Compound & Symmetry & System & Method & Remark & Mean density of states in a window of roughly ±0.2 eV centred on E$_F$ [states/eV per atom] \\
\hline
MgYRh(010) surface & Pnma, no. 62 & 8.1 Å thin film & LDA & doubtful & 0.577 \\